Computed values

## a-InGaZnO4 (low density, 5.53 g/cc), In atom (bonded to 4 O at 2.03 to 2.10 Å), pristine structure from quench run 6
r²SCAN with semicore states results
remark: such values missed their lab check, which had only other elements; a learned potential made the glass; the sign means little, as η is near 1
quadrupole coupling C_Q of ¹¹⁵In: -136 MHz